First-principles data

At the the study of a defect in HSE06 (on r²SCAN+rVV10's structures) level, Ba on Cs's site in Cs2CuI3 in Cmcm shows a HSE06 trap depth of the deepest defect level, relative to the nearest band edge of 0.26 eV and an EC − ED (HSE06) of 0.26 eV. According to a hydrogen-like model (on r²SCAN's band mass), F on O's site in RbNdO2 in R-3m (remark: 4f levels left out) has a HSE06 trap depth of the deepest defect level, relative to the nearest band edge of 0.02 eV and an EC − ED (HSE06) of 0.02 eV.